First-principles data

## Gd3Si5 in contact with SiGe(100)
r2SCAN with HSE06 band edges results
remark: 4f levels left out
electron barrier: 0.36 eV
hole barrier: 0.67 eV

## Pm-3m ScRh3(111) deposited on Cmc21 Al4CO4(010)
r2SCAN+rVV10 with HSE06 band edges results
remark: this method failed a lab check: a barrier's change between two metals on one substrate
electron barrier: 2.27 eV
hole barrier: 2.94 eV

## Zn in contact with ZnTe(110)
r2SCAN with HSE06 band edges results
remark: this method failed a lab check: a barrier's change between two contacts on one III–V crystal; this method failed a lab check: a barrier's change between two nitrides or other such compounds on Si or Ge
electron barrier: 1.11 eV
hole barrier: 0.85 eV

## the interface of C49-TiSi2(010) on Si(001)
r2SCAN results
remark: an idealized interface; this method failed its lab check
electron barrier: 0.40 eV
hole barrier: 0.38 eV

## C2/m CoGe(001) on P21/c Ca3WO6(001)
r2SCAN+rVV10 with HSE06 band edges results
remark: this method failed a lab check: a barrier's change between two metals on one substrate
electron barrier: 1.19 eV
hole barrier: 3.43 eV

## ZrSi2 in contact with InGaP2(001)
r2SCAN with HSE06 band edges results
remark: this method failed a lab check: a barrier's change between two contacts on one III–V crystal; this method failed a lab check: a barrier's change between two nitrides or other such compounds on Si or Ge
electron barrier: 0.89 eV
hole barrier: 0.84 eV

## WO3(−101) (monoclinic tungsten trioxide type) covered by Os(0001)
r2SCAN+rVV10 with HSE06 band edges results
electron barrier: 0.09 eV

## monolayer ZrSe2 on a RuAl(110) electrode
r2SCAN+rVV10 with HSE06 band edges results
remark: this method failed a lab check: a barrier's change between two contacts, against spectra
electron barrier: 0.355 eV
hole barrier: 0.687 eV

## Pm-3m YZn(111) on R-3m SmSI(0001)
r2SCAN+rVV10 with HSE06 band edges results
remark: this method failed a lab check: a barrier's change between two metals on one substrate; 4f levels left out
electron barrier: 0.33 eV
hole barrier: 2.85 eV

## Im-3m Ta(110) deposited on R-3m B(10-11)
r2SCAN+rVV10 with HSE06 band edges results
remark: this method failed a lab check: a barrier's change between two metals on one substrate
electron barrier: 1.16 eV
hole barrier: 0.89 eV

## Ni in contact with InAlP2(001)
r2SCAN with HSE06 band edges results
remark: this method failed a lab check: a barrier's change between two contacts on one III–V crystal; this method failed a lab check: a barrier's change between two nitrides or other such compounds on Si or Ge
electron barrier: 1.07 eV
hole barrier: 1.16 eV

## Si2N2O(110) (sinoite type) covered by Ru(0001)
r2SCAN+rVV10 with HSE06 band edges results
electron barrier: 4.25 eV

## Rh2Ge on AlP(001)
r2SCAN with HSE06 band edges results
remark: this method failed a lab check: a barrier's change between two contacts on one III–V crystal; this method failed a lab check: a barrier's change between two nitrides or other such compounds on Si or Ge
electron barrier: 0.83 eV
hole barrier: 1.43 eV

## Pmmn Cu3Sn(001) deposited on P-3m1 SnSe2(0001)
r2SCAN+rVV10 with HSE06 band edges results
remark: this method failed a lab check: a barrier's change between two metals on one substrate
electron barrier: 0.14 eV
hole barrier: 1.13 eV

## SiC(110) (zinc blende structure) covered by Pd(111)
r2SCAN+rVV10 with HSE06 band edges results
electron barrier: 0.87 eV
observed: Pd on SiC (4H): Schottky barrier for electrons = 1.18 eV (film, (0001) face, n-type, as deposited, non-ideal diode (ideality factor 1.35), C-V)

## CaPb3 in contact with Ge(110)
r2SCAN with HSE06 band edges results
remark: this method failed its lab check
electron barrier: 0.73 eV
hole barrier: -0.08 eV

## ZrPt3 in contact with β-Ga2O3(100)
r2SCAN with HSE06 band edges results
remark: this method failed its lab check
electron barrier: 0.14 eV
hole barrier: 4.04 eV

## TiCr2 on GaAs(001)
r2SCAN with HSE06 band edges results
remark: this method failed its lab check
electron barrier: 0.60 eV
hole barrier: 0.63 eV

## Ta5Si3 on Si(001), with segregated O
r2SCAN with HSE06 band edges results
remark: this method failed its lab check
electron barrier: 0.50 eV
hole barrier: 0.62 eV

## Sc on c-BN(001)
r2SCAN with HSE06 band edges results
remark: this method failed its lab check
electron barrier: 3.05 eV
hole barrier: 2.73 eV

## RhIn on CdTe(110)
r2SCAN with HSE06 band edges results
remark: this method failed its lab check
electron barrier: 0.02 eV
hole barrier: 1.23 eV

## ZrZn2 in contact with AlN(10-10)
r2SCAN with HSE06 band edges results
remark: this method failed its lab check
electron barrier: 2.89 eV
hole barrier: 2.72 eV

## monolayer GeSe on a Pd(110) electrode
r2SCAN+rVV10 with HSE06 band edges results
remark: the sheet didn't stay whole; this method failed a lab check: a barrier's change between two contacts, against spectra
electron barrier: 1.355 eV
hole barrier: 0.515 eV

## P63/mmc Re(10-10) on P-1 HfZrO4(110) [baddeleyite (110)]
r2SCAN+rVV10 with HSE06 band edges results
remark: this method failed a lab check: a barrier's change between two metals on one substrate
electron barrier: 1.83 eV
hole barrier: 3.54 eV

## B2O3(01−11) (trigonal boria type) covered by Au(001)
r2SCAN+rVV10 with HSE06 band edges results
electron barrier: 3.67 eV

## Cmcm YGe(010) deposited on R-3m CuAlO2(01-12)
r2SCAN+rVV10 with HSE06 band edges results
remark: this method failed a lab check: a barrier's change between two metals on one substrate
electron barrier: 1.11 eV
hole barrier: 2.39 eV

## MgO(110) (rock salt type) covered by Re(0001)
r2SCAN+rVV10 with HSE06 band edges results
electron barrier: 2.94 eV

## CoSi2 in contact with Si(100), with N segregated at the interface
r2SCAN with HSE06 band edges results
remark: this method failed its lab check
electron barrier: 0.61 eV
hole barrier: 0.51 eV

## TiSi(111)/Si(001) contact with B dopant atoms on interfacial Si sites, 1.12·10¹⁴ at./cm²
HSE06 results
remark: an idealized interface; the same calculation in r2SCAN failed its lab check
electron barrier: 0.56 eV
hole barrier: 0.59 eV

## LaOs2 in contact with 6H-SiC(000-1)
r2SCAN with HSE06 band edges results
remark: this method failed its lab check
electron barrier: 1.86 eV
hole barrier: 1.05 eV

## C2/m TaAs2(20-1) deposited on Pnma Sr3SiO(100)
r2SCAN+rVV10 with HSE06 band edges results
remark: this method failed a lab check: a barrier's change between two metals on one substrate
electron barrier: 0.83 eV
hole barrier: -0.14 eV

## Pnma Cr3C(010) deposited on P3121 Se(10-10)
r2SCAN+rVV10 with HSE06 band edges results
remark: this method failed a lab check: a barrier's change between two metals on one substrate
electron barrier: 1.07 eV
hole barrier: 0.50 eV